With transition-state theory on HSE06-D3(BJ)//r2SCAN+rVV10, we obtain for HfI4 adsorbed on a full inhibitor layer of trimethoxy(propyl)silane (bound by Si(nPr)(OMe)3 + H* → SiC5H13O2* + CH4O; 2.8 per nm²) on a-SiO2 (4.1 OH/nm²) (in-plane cell area 1.45 nm², pressure of the gas 10 Pa) (remark: not checked against measurements; one patch of a glass that a learned potential made; the slab has a lower form; with estimated vibrations) a log10 θ_eq of the intact molecule at 250 °C, neglecting reactions of -8.4.